Computed values

interstitial O in a-InGaZnO₄ at a reduced density of 5.53 g/cm³, site hosting a peroxide anion at net defect charge 0, cation–O distances 1.87 Å (Ga) and 1.95 Å (Zn) for one atom, 1.96 and 2.19 Å (both Zn) for the other, electron chemical potential at the CBM, ½O₂ reference state by HISS (remark: a learned potential made the glass; not checked against measurements, and a related check on crystals missed; one site in one model) → E_f (q = -2) -2.85 eV
amorphous In-Ga-Zn-O (In:Ga:Zn = 2:3:1), H atom (of a hydroxyl; nearest O at 0.989 and 1.70 Å; its O has Ga at 1.96 Å (which has 5 O), Ga at 2.09 Å (5 O), In at 2.19 Å (6 O)) at interstitial H (charge +1; as a hydroxyl; nearest metals Ga at 2.6 Å, Ga at 2.6 Å, In at 2.7 Å, Zn at 2.8 Å and Ga at 2.8 Å) by LAK on r2SCAN geometries (remark: such values missed their lab check, which had only other elements; a learned potential made the glass; includes a lasting rearrangement of the glass) → ²H quadrupole coupling C_Q (eQV_zz/h) 0.215 MHz, EFG tensor asymmetry 0.03
(101)-oriented α-cristobalite SiO₂ with surface concentrations of 2.4 × 10¹⁴ OSi(CH3)3/cm² and 2.4 × 10¹⁴ OH/cm², reacted SO2 (turned into CH3O2S (with CH3 from the slab, on Si)), surface coverage 0.61 nm⁻² by r2SCAN on r2SCAN+rVV10 geometries (remark: one of several forms of this termination; other products may be lower) → vacuum level with the adsorbate relative to that of the adsorbate-free surface 0.46 eV
WSi₂ (C11b) (211) twin boundary with Ni on W sites, replacing W at the most open boundary site, coverage of one solute atom per 0.85 nm² by r2SCAN (remark: not checked against measurements) → segregation energy relative to a substitutional site in bulk WSi₂ (negative = favorable segregation) -0.43 eV
the reaction Rh(hfac)(CO)2* → Rh(CF3C(O)CC(CF3)O)(CO)2* + H* on Rh(111) precovered with 7.6 O per nm², 1.57 nm² cell, hfac: hexafluoroacetylacetonate by harmonic transition-state theory on r2SCAN+rVV10//rev-vdW-DF2 (remark: the same calculation in rev-vdW-DF2 missed its lab check on clean surfaces' barriers; the layer has a lower arrangement that the search missed; the barrier may be too high, as the path starts above the reactants' lowest state; the surface itself rearranges; the layer rearranges into a higher form than its reference, and a lower one may exist; the search may have missed a lower arrangement of the layer; the slab's lower magnetic state isn't used; may be too fast, as any rise to the separated fragments isn't counted) → decadic logarithm of the reactive sticking coefficient at 300 °C in the absence of blocking by the layer -4.9
Ti₃AlC(001)/m-HfO₂(001)/Ti₃AlC(001) stack, O atom (bonded to 3 Hf at 2.00 to 2.14 Å; 2.7 Å from the defect's centre; 4.3 Å into the monoclinic HfO2(001) from the electrode's outer plane) at Mg on Hf's site (2.9 Å into the monoclinic HfO2(001) from the electrode's outer plane) in a stack by LAK ΔSCF on r2SCAN geometries (remark: atoms' shifts narrowly missed their lab check; one small model of the interface; the stack's own moments are left out; the shift's zero is unsure by a few tenths of an eV) → ΔBE(O 1s) vs. the defect-free m-HfO₂(001) mean at 3–5.5 Å from the metal -0.43 eV
a Ge vacancy near the interface of HfO2 on Ge(001), 7.5 Å into the Ge from interface 1, the upper (001) face of Ge against HfO2, at a site bonded to 4 Ge by HISS (remark: one site in one model; not converged with the cell's size; the same calculation in HSE06 missed its lab check) → E(-1/-2) − EV, with EV of Ge 0.53 eV, E(-2/-3) − EV, with EV of Ge 0.88 eV
reaction 5 MoH2Cp2(g) + 3 SiH4(g) → Mo5Si3(s) + 10 CpH(g) + 6 H2(g) by RPBE//rev-vdW-DF2 (remark: this method missed its lab check, putting depositions too far uphill) → electronic contribution to the reaction energy -3.67 eV, free energy change of the reaction at 200 °C, 1 bar of each gas -9.20 eV, free energy change of the reaction at 300 °C, 1 bar of each gas -10.39 eV, free energy change of the reaction at 400 °C, 1 bar of each gas -11.56 eV
monoclinic ZrO₂ (P2₁/c, #14), Pt-on-Zr substitution (Pt_{Zr}), total spin moment of 2 μB in the +2 charge state and 1 μB in the +1 charge state by HSE06 (remark: the same atoms are lower as another defect; the host also self-traps holes; such barriers missed their lab check, and real ones can be far lower) → classical activation energy for hole capture at charge +1, from the CC diagram 0.08 eV
O_i at the a-SiO₂/a-InGaZnO₄ interface (model no. 2), at a depth of 4.0 Å in amorphous InGaZnO₄ from interface 2, first shell of 2 In + 1 Zn for defect charge +1 and 2 In + 1 Zn for -2 by HSE06 (remark: one site in one model; shallow levels aren't counted; the defect moves or rebonds away from this site) → stable charge state at the a-InGaZnO₄ VBM 1 e, stable charge q with the Fermi energy at the amorphous InGaZnO₄ conduction-band edge -2 e
bixbyite In2O3 (Ia-3), Li on In's site, charge 0, C2 symmetry, local vibrational mode: the 2nd highest of 3, in a phonon gap by r2SCAN (remark: its lab check passed, but had no case like this; less sure, as it changed much in a smaller cell) → harmonic vibrational wavenumber 282 cm-1
MnCl2(10-14), reaction Mn(C2H5)2* → Mn vacancy + Mn(C2H5)2(g) at a top Mn atom (originally bonded to 5 Cl), 1.58 nm² cell by ωB97M-V//r2SCAN+rVV10 (remark: not checked against measurements; a state may be metastable) → desorption energy (E_des) of the etch product 2.34 eV